Calculated properties

We ran GGA-PBEsol on a film with its surfaces parallel to the (010) planes of Sc$_3$In$_2$Se$_6$ (thickness t ≈ 12 Å (ordered-cell indices), Bi substitution at the outermost In sites) and found that its avg. NN distance r$_{NN}$ is 2.655 angstrom, its vertical height h between the lowest and highest atoms is 9.840 angstrom and its nearest-neighbor distance between a substituted site and the rest of the film is 2.816 angstrom.
When orthorhombic TiNbAl$_3$Pt$_3$ in Pmm2, no. 25 is calculated with r2SCAN meta-GGA, the crystal density is 10.82 g/cm^3, the avg. NN distance r$_{NN}$ is 2.654 angstrom, the lattice parameter a is 3.919 angstrom, the cell length b is 8.091 angstrom, the length of lattice vector c is 7.815 angstrom and the average distance from Nb to its 12 nearest neighbors is 2.810 angstrom.
When a L12 VPt$_3$(311) slab (thickness t = 3.5 Å) is calculated with GGA-PBEsol, the computed VBM–CBM gap is 0.00 eV.
When CuAl2-type dichromium boride is calculated with PBEsol+DMFT, the max. long-lived d moment (PM state) is 0.224 μ_B and the largest instantaneous d-shell moment m$_{inst}$ is 1.938 μ_B.
We ran HSE06 hybrid DFT on NiAs-type PtSn in P63/mmc and found that its density of states N(E) averaged over approximately E$_F$ ± 0.4 eV is 0.317 states/eV per atom.
We ran SevenNet-l3i5 (machine-learned potential) on a rhombohedral ordered Hg$_{0.2}$Zn$_{0.8}$S$_{0.6}$Te$_{0.4}$(11$\bar{2}$0) slab in R3m, no. 160 (thickness t = 4.1 Å) and found that its specific surface energy is 0.12 J m⁻².
We ran GGA-PBEsol on a neutral oxygen vacancy ($\mathrm{V_{O}}$) (site 5 of 5) in orthorhombic Sr$_4$Ti$_4$O$_{11}$ in Pmm2, no. 25 (supercell of 38 atoms) and found that its density of states N(E) averaged over approximately E$_F$ ± 0.4 eV is 0.347 states/eV per atom, its degree of spin polarisation around E$_F$ is 8.52 % and its highest spin moment of any atom is 0.203 μ_B.
When Nb substituting for Ta in TaMnPt2 in P4/mmm (1 in 8) is calculated with GGA-PBEsol, the M$_{tot}$ per cell is 15.36 μ_B and the highest spin moment of any atom is 2.423 μ_B.
We ran GGA-PBEsol on tetragonal Nb$_2$RhCo$_2$ in P4/mbm, no. 127 and found that its density of states N(E) averaged over approximately E$_F$ ± 0.4 eV is 0.904 states/eV per atom.
We ran GGA-PBEsol on a bismuth atom occupying an antimony lattice site ($\mathrm{Bi_{Sb}}$) (next to 2 Mo, 3 Sb and 1 V) in monoclinic VMoSb$_4$ in Cm, no. 8 (1 out of 24) and found that its density of states N(E) averaged over approximately E$_F$ ± 0.4 eV is 0.535 states/eV per atom.
When a neutral Cs vacancy in Cs2Te3 in Immm (35-atom cell, Cs-rich) is calculated with DFT-LDA (remark: doubtful: it includes the strain energy of another functional's geometry), the E$_f$ is 2.79 eV.
We ran GGA-PBEsol on trigonal Ti$_3$TaGa$_2$C$_2$ in P3m1, no. 156 and found that its density of states N(E) averaged over approximately E$_F$ ± 0.4 eV is 0.354 states/eV per atom.